Simulation summary

Formula  Space group  System  Theory  Defect formation enthalpy ΔH_f [eV]
Sn4Se5S3  Cm  neutral Se vacancy (site 1 of 3), 24-atom cell, from the pure elements  PBEsol  1.10